triclinic V2TiLi2O6 [P-1] was studied in r2SCAN+U shifted to the HSE06 gap, where its calculated absorption onset relative to the band gap equals 0.15 eV, its direct-transition absorption onset at α = 10 × 10⁴ cm⁻¹ equals 2.91 eV, its α_dir(589 nm) equals 0.00 per μm and its maximum theoretical PV efficiency for a 0.5-micrometer-thick absorber (direct absorption only) equals 8.7 %.
orthorhombic PuLiO3 [Pnma] was studied in r2SCAN shifted to the HSE06 gap, where its calculated absorption onset relative to the band gap equals 0.31 eV, its direct-transition absorption onset at α = 10 × 10⁴ cm⁻¹ equals 2.76 eV, its α_dir(589 nm) equals 0.22 per μm and its maximum theoretical PV efficiency for a 0.5-micrometer-thick absorber (direct absorption only) equals 15.7 %.
monoclinic InTlNaCl3 [P2_1/m] was studied in r2SCAN+rVV10 shifted to the HSE06 gap, where its calculated absorption onset relative to the band gap equals 0.00 eV, its direct-transition absorption onset at α = 10 × 10⁴ cm⁻¹ equals 1.41 eV and its maximum theoretical PV efficiency for a 0.5-micrometer-thick absorber (direct absorption only) equals 32.9 %.
Within r2SCAN+rVV10 shifted to the HSE06 gap, trigonal PuFr2Br6 [P-3m1] is found to have a calculated absorption onset relative to the band gap of 0.02 eV, a direct-transition absorption onset at α = 10 × 10⁴ cm⁻¹ of 2.88 eV, an α_dir(589 nm) of 0.00 per μm and a maximum theoretical PV efficiency for a 0.5-micrometer-thick absorber (direct absorption only) of 15.3 %.
Within r2SCAN shifted to the HSE06 gap, HgZnGeS4 [I-4] is found to have a calculated absorption onset relative to the band gap of 0.06 eV, a direct-transition absorption onset at α = 10 × 10⁴ cm⁻¹ of 3.24 eV, an α_dir(589 nm) of 0.00 per μm and a maximum theoretical PV efficiency for a 0.5-micrometer-thick absorber (direct absorption only) of 12.5 %.
Within r2SCAN shifted to the HSE06 gap, rhombohedral In2Zn2RbF7 [R32] is found to have a calculated absorption onset relative to the band gap of 0.80 eV, a direct-transition absorption onset at α = 10 × 10⁴ cm⁻¹ of 3.62 eV, an α_dir(589 nm) of 0.00 per μm and a maximum theoretical PV efficiency for a 0.5-micrometer-thick absorber (direct absorption only) of 3.5 %.
Within r2SCAN+rVV10 shifted to the HSE06 gap, hexagonal Cd3AcP3 [P6_3/mmc] is found to have a calculated absorption onset relative to the band gap of 0.54 eV, a direct-transition absorption onset at α = 10 × 10⁴ cm⁻¹ of 2.38 eV, an α_dir(589 nm) of 4.9 per μm and a maximum theoretical PV efficiency for a 0.5-micrometer-thick absorber (direct absorption only) of 19.5 %.
rhombohedral nickel disulphide (NiS2) [R-3m] was studied in r2SCAN+rVV10 shifted to the HSE06 gap, where its calculated absorption onset relative to the band gap equals 0.50 eV, its direct-transition absorption onset at α = 10 × 10⁴ cm⁻¹ equals 1.14 eV, its α_dir(589 nm) equals 64 per μm and its maximum theoretical PV efficiency for a 0.5-micrometer-thick absorber (direct absorption only) equals 11.6 %.
triclinic CeCaLi2Br8 [P-1] was studied in r2SCAN+rVV10 shifted to the HSE06 gap, where its calculated absorption onset relative to the band gap equals 0.15 eV, its direct-transition absorption onset at α = 10 × 10⁴ cm⁻¹ equals 2.79 eV, its α_dir(589 nm) equals 0.00 per μm and its maximum theoretical PV efficiency for a 0.5-micrometer-thick absorber (direct absorption only) equals 13.4 %.
monoclinic PuNiCs2O6 [C2/m] was studied in r2SCAN+U shifted to the HSE06 gap, where its calculated absorption onset relative to the band gap equals 0.20 eV, its direct-transition absorption onset at α = 10 × 10⁴ cm⁻¹ equals 2.25 eV, its α_dir(589 nm) equals 0.036 per μm and its maximum theoretical PV efficiency for a 0.5-micrometer-thick absorber (direct absorption only) equals 15.7 %.
CaLaPS [R3m] was studied in r2SCAN+rVV10 shifted to the HSE06 gap, where its calculated absorption onset relative to the band gap equals 0.38 eV, its direct-transition absorption onset at α = 10 × 10⁴ cm⁻¹ equals 2.10 eV, its α_dir(589 nm) equals 10 per μm and its maximum theoretical PV efficiency for a 0.5-micrometer-thick absorber (direct absorption only) equals 19.5 %.
monoclinic HfPbTl2Se4 [C2/c] was studied in r2SCAN+rVV10 shifted to the HSE06 gap, where its calculated absorption onset relative to the band gap equals 1.22 eV, its direct-transition absorption onset at α = 10 × 10⁴ cm⁻¹ equals 2.55 eV, its α_dir(589 nm) equals 0.55 per μm and its maximum theoretical PV efficiency for a 0.5-micrometer-thick absorber (direct absorption only) equals 7.3 %.
monoclinic Bi2IrCoHf2 [Pm] was studied in r2SCAN shifted to the HSE06 gap, where its calculated absorption onset relative to the band gap equals 0.10 eV, its direct-transition absorption onset at α = 10 × 10⁴ cm⁻¹ equals 1.90 eV, its α_dir(589 nm) equals 14 per μm and its maximum theoretical PV efficiency for a 0.5-micrometer-thick absorber (direct absorption only) equals 25.7 %.
CuScSnTeSe2 [Cmcm] was studied in r2SCAN shifted to the HSE06 gap, where its calculated absorption onset relative to the band gap equals 1.18 eV, its direct-transition absorption onset at α = 10 × 10⁴ cm⁻¹ equals 1.96 eV, its α_dir(589 nm) equals 23 per μm and its maximum theoretical PV efficiency for a 0.5-micrometer-thick absorber (direct absorption only) equals 4.0 %.
Within r2SCAN+rVV10 shifted to the HSE06 gap, NiZrSnS3 [P21/m] is found to have a calculated absorption onset relative to the band gap of 0.38 eV, a direct-transition absorption onset at α = 10 × 10⁴ cm⁻¹ of 1.68 eV, an α_dir(589 nm) of 27 per μm and a maximum theoretical PV efficiency for a 0.5-micrometer-thick absorber (direct absorption only) of 18.9 %.
Within r2SCAN shifted to the HSE06 gap, SrAl2As2 [P63/mmc] is found to have a calculated absorption onset relative to the band gap of 0.98 eV, a direct-transition absorption onset at α = 10 × 10⁴ cm⁻¹ of 2.43 eV, an α_dir(589 nm) of 2.6 per μm and a maximum theoretical PV efficiency for a 0.5-micrometer-thick absorber (direct absorption only) of 9.0 %.
Within r2SCAN shifted to the HSE06 gap, Tl2NiPt3Se6 [P-3m1] is found to have a calculated absorption onset relative to the band gap of 0.14 eV, a direct-transition absorption onset at α = 10 × 10⁴ cm⁻¹ of 0.86 eV, an α_dir(589 nm) of 31 per μm and a maximum theoretical PV efficiency for a 0.5-micrometer-thick absorber (direct absorption only) of 3.3 %.
Within r2SCAN+U shifted to the HSE06 gap, CuCoCrO4 [P4122] is found to have a calculated absorption onset relative to the band gap of 0.06 eV, a direct-transition absorption onset at α = 10 × 10⁴ cm⁻¹ of 2.33 eV, an α_dir(589 nm) of 0.00 per μm and a maximum theoretical PV efficiency for a 0.5-micrometer-thick absorber (direct absorption only) of 16.9 %.
Within r2SCAN+U shifted to the HSE06 gap, trigonal NiPbTeO6 [P-31c] is found to have a calculated absorption onset relative to the band gap of 0.40 eV, a direct-transition absorption onset at α = 10 × 10⁴ cm⁻¹ of 4.17 eV, an α_dir(589 nm) of 0.00 per μm and a maximum theoretical PV efficiency for a 0.5-micrometer-thick absorber (direct absorption only) of 6.4 %.
Within r2SCAN shifted to the HSE06 gap, orthorhombic Nb2AmCsO7 [Pmc2_1] is found to have a calculated absorption onset relative to the band gap of 0.00 eV, a direct-transition absorption onset at α = 10 × 10⁴ cm⁻¹ of 2.77 eV, an α_dir(589 nm) of 0.00 per μm and a maximum theoretical PV efficiency for a 0.5-micrometer-thick absorber (direct absorption only) of 8.0 %.
monoclinic SnGe2Se3 [P2_1/m] was studied in r2SCAN+rVV10 shifted to the HSE06 gap, where its calculated absorption onset relative to the band gap equals 0.41 eV, its direct-transition absorption onset at α = 10 × 10⁴ cm⁻¹ equals 1.86 eV, its α_dir(589 nm) equals 23 per μm and its maximum theoretical PV efficiency for a 0.5-micrometer-thick absorber (direct absorption only) equals 18.9 %.
monoclinic Ti5Mn3CaSr7O24 [Cm] was studied in r2SCAN+U shifted to the HSE06 gap, where its calculated absorption onset relative to the band gap equals 0.44 eV, its direct-transition absorption onset at α = 10 × 10⁴ cm⁻¹ equals 2.98 eV, its α_dir(589 nm) equals 0.00 per μm and its maximum theoretical PV efficiency for a 0.5-micrometer-thick absorber (direct absorption only) equals 10.7 %.
Within r2SCAN shifted to the HSE06 gap, rhombohedral InAuS2 [R-3m] is found to have a calculated absorption onset relative to the band gap of 0.85 eV, a direct-transition absorption onset at α = 10 × 10⁴ cm⁻¹ of 3.34 eV, an α_dir(589 nm) of 0.042 per μm and a maximum theoretical PV efficiency for a 0.5-micrometer-thick absorber (direct absorption only) of 8.6 %.
Li3Fe4CrO8 [C2/m] was studied in r2SCAN+U shifted to the HSE06 gap, where its calculated absorption onset relative to the band gap equals 0.22 eV, its direct-transition absorption onset at α = 10 × 10⁴ cm⁻¹ equals 1.43 eV, its α_dir(589 nm) equals 0.043 per μm and its maximum theoretical PV efficiency for a 0.5-micrometer-thick absorber (direct absorption only) equals 18.2 %.